First-principles data

Formula & Symmetry & System & Method & Mean atomic volume [Å³/atom] \\
\hline
rhombohedral MnNbO3 & R-3c, No. 167 & - & PBEsol & 11.4 \\
tetragonal BaTa4C6 & P4/mmm, No. 123 & - & WC & 14.9 \\
tetragonal Fe3Al & I4/mmm, No. 139 & -2% biaxial strain in the (001) plane & SevenNet-l3i5 (machine-learned potential) & 12.0 \\
orthorhombic Mn3AlB4 & Pmmm, No. 47 & +2% biaxial strain in the (001) plane & LDA & 8.3 \\